Crystal & Space group & Functional & Remark & Result \\
\hline
SnTiO$_{4}$ & I$\bar{4}$m2, tetragonal & DFT (r2SCAN) & doubtful: two programs disagree under PBEsol & average lattice thermal conductivity at 300 K 11.47 W m-1 K-1; average lattice thermal conductivity of the isotopically pure crystal at 300 K 11.57 W m-1 K-1 \\
Ir$_{2}$Cr & C2/m, monoclinic & hybrid DFT (HSE06) & - & magnetization M 0.0 μ_B/atom \\